First-principles data

[r2SCAN+rVV10] orthorhombic LaLu3Cr4C2Si4 (Amm2): density of states within about 0.4 eV of the Fermi energy = 0.689 states/eV per atom, La2Cr2CSi2–Lu2Cr2CSi2 mixing energy (I4/mmm endmembers as reference) = 34.85 meV per atom
[PBEsol] NbRu2Fe (P4/mmm), neutral Nb vacancy, 32-atom cell: density of states within about 0.4 eV of the Fermi energy = 0.816 states/eV per atom, degree of spin polarisation around EF = -4.73 %, total spin magnetic moment of the cell = 33.46 Bohr magnetons, maximum atom-resolved spin moment = 3.135 Bohr magnetons
[MS-B86bl] hexagonal Mg5Ni (P-62m), neutral vacant magnesium site (Va(Mg)) (next to 10 Mg and 2 Ni), 36-atom cell: density of states within about 0.4 eV of the Fermi energy = 0.457 states/eV per atom
[r2SCAN] MgSc5Zn4 (P4/mmm), Ta substituting for Sc (site 3 of 3), 1 in 20: density of states within about 0.4 eV of the Fermi energy = 0.781 states/eV per atom
[HSE06] ScCu4P2 (P42/mnm), neutral Cu vacancy, 28-atom cell: density of states within about 0.4 eV of the Fermi energy = 0.206 states/eV per atom
[r2SCAN] D88 Zr5Si3, indium replacing silicon (In(Si)), 1 in 12: density of states within about 0.4 eV of the Fermi energy = 0.489 states/eV per atom
[PBEsol] MnCu2Al Heusler alloy (Fm-3m), silicon replacing aluminum (Si(Al)), 25% Si (remark: doubtful: the k-mesh, or the interpolation on it, may be too coarse): density of states within about 0.4 eV of the Fermi energy = 0.377 states/eV per atom, degree of spin polarisation around EF = -18.99 %
[BLYP] Hf3Cu6Ga5 (C2/m), neutral Hf vacancy (17-fold site), 28-atom cell: density of states within about 0.4 eV of the Fermi energy = 0.457 states/eV per atom
[LDA] L12 PdCu3 (Pm-3m), lithium replacing copper (Li(Cu)), 16.7% Li: density of states within about 0.4 eV of the Fermi energy = 0.299 states/eV per atom
[LDA] Sr2Ir5Ge4 (Fmmm): density of states within about 0.4 eV of the Fermi energy = 0.358 states/eV per atom
[HSE06+D3(BJ)] trigonal W2TiMoS8 (P3m1), neutral vacant sulfur site (Va(S)) (site 6 of 8), 48-atom cell: density of states within about 0.4 eV of the Fermi energy = 0.098 states/eV per atom
[PBEsol] trigonal Pt2Al3 (P-3m1), zinc replacing platinum (Zn(Pt)), 8.33% Zn: density of states within about 0.4 eV of the Fermi energy = 0.191 states/eV per atom
[HSE06] trigonal Ag2IrF6 (P-31m), lead replacing silver (Pb(Ag)), 1 in 6: density of states within about 0.4 eV of the Fermi energy = 0.149 states/eV per atom, degree of spin polarisation around EF = -100 %, total spin magnetic moment of the cell = 2 Bohr magnetons, maximum atom-resolved spin moment = 0.416 Bohr magnetons
[v2-sregTM] trigonal Hf3Se2Te4 (P3m1), neutral vacant hafnium site (Va(Hf)) (site 2 of 3), 36-atom cell: density of states within about 0.4 eV of the Fermi energy = 0.315 states/eV per atom
[PBEsol] hexagonal Ta4Co3 (P6/mmm), neutral vacant tantalum site (Va(Ta)) (15-fold site), 28-atom cell: density of states within about 0.4 eV of the Fermi energy = 1.069 states/eV per atom
[HISS] monoclinic In7As3Sb4 (C2/m), silicon replacing indium (Si(In)) (next to 1 As and 5 Sb), 1 in 21 (remark: doubtful: the cells may differ in a second way, such as a distortion that only some of them made, so their differences needn't come from the stated change): density of states within about 0.4 eV of the Fermi energy = 0.339 states/eV per atom
[r2SCAN] CoNi2Ga3 (P4/mmm): density of states within about 0.4 eV of the Fermi energy = 0.498 states/eV per atom
[HSE12] orthorhombic BaCu2Al3 (Cmcm), gold replacing copper (Au(Cu)), 1 in 8: density of states within about 0.4 eV of the Fermi energy = 0.197 states/eV per atom
[N12] rhombohedral Zr2W2C3 (R-3m), hafnium replacing tungsten (Hf(W)), 1 in 8: density of states within about 0.4 eV of the Fermi energy = 0.339 states/eV per atom
[HSE06] Zr5CuSb3 (P63/mcm): density of states within about 0.4 eV of the Fermi energy = 0.457 states/eV per atom
[HSE06] Ni3Si (Pm-3m), Re substituting for Si, 1 in 8: density of states within about 0.4 eV of the Fermi energy = 0.334 states/eV per atom
[HSE06+D3(BJ)] monoclinic Hf2Ta2Se7Te (Pm): density of states within about 0.4 eV of the Fermi energy = 0.297 states/eV per atom
[mBEEF] triclinic Mg10LaPd2 (P-1), neutral vacant magnesium site (Va(Mg)) (8-fold site), 26-atom cell: density of states within about 0.4 eV of the Fermi energy = 0.486 states/eV per atom
[r2SCAN] ZrInSeS (R3m), Nb substituting for Zr, 1 in 7: density of states within about 0.4 eV of the Fermi energy = 0.411 states/eV per atom
[HSE06] tetragonal RuRh2Al3 (P4/mmm), lead replacing aluminum (Pb(Al)) (8-fold site), 1 in 12: density of states within about 0.4 eV of the Fermi energy = 0.155 states/eV per atom
[HSE06] tetragonal Hf2Pd9Bi (P4/mmm), neutral antisite hafnium on the palladium sublattice (Hf(Pd)) (site 2 of 4), 24-atom cell: density of states within about 0.4 eV of the Fermi energy = 0.502 states/eV per atom
[OFR2] tetragonal ZrCrB (P4/nmm), neutral boron self-interstitial (B(i)), 24-atom cell: density of states within about 0.4 eV of the Fermi energy = 0.496 states/eV per atom
[HSE06] monoclinic Sc6BSe5 (C2/m): density of states within about 0.4 eV of the Fermi energy = 0.365 states/eV per atom
[r2SCAN+SOC] monoclinic Nb2B3 (C2/c), tantalum replacing niobium (Ta(Nb)) (12-fold site), 1 in 20: density of states within about 0.4 eV of the Fermi energy = 0.274 states/eV per atom
[r2SCAN+SOC] trigonal Hf3GeCN (P-3m1), oxygen replacing nitrogen (O(N)), 25% O: density of states within about 0.4 eV of the Fermi energy = 0.311 states/eV per atom
[r2SCAN+D3(BJ)] PtV2Se6 (C2/m), neutral Se vacancy (next to 3 V), 27-atom cell: density of states within about 0.4 eV of the Fermi energy = 0.321 states/eV per atom, degree of spin polarisation around EF = 69.71 %, total spin magnetic moment of the cell = 8.045 Bohr magnetons, maximum atom-resolved spin moment = 1.646 Bohr magnetons
[LDA] rock-salt YSe (Fm-3m), neutral H interstitial, 32-atom cell: density of states within about 0.4 eV of the Fermi energy = 0.508 states/eV per atom